According to r2SCAN meta-GGA, WFeCo2 in P4/mmm has an absolute value of the spin moment μS at the W site (SOC included) of 0.40 μ_B, an absolute value of the spin moment μS at the Fe site (SOC included) of 2.20 μ_B, an absolute value of the spin moment μS at the Co site (SOC included) of 0.25 μ_B and a total ms (with SOC) of 1.98 μB per formula unit.
At the r2SCAN+U level, NiFe(PO4)2 in #146 shows a net spin moment of 0.00 Bohr magnetons per atom.